First-principles data

Within r2SCAN+rVV10, Cl15RuZr6 (space group Im-3m) is found to have an average partial charge on zirconium by Bader partitioning of 2.07 e, an average partial charge on ruthenium by Bader partitioning of -2.22 e and an average partial charge on chlorine by Bader partitioning of -0.68 e.

Within DFT-r2SCAN, GaNb5Si2 (space group I4/mcm) is found to have an average partial charge on niobium by Bader partitioning of 0.71 e, an average partial charge on gallium by Bader partitioning of -1.09 e and an average partial charge on silicon by Bader partitioning of -1.22 e.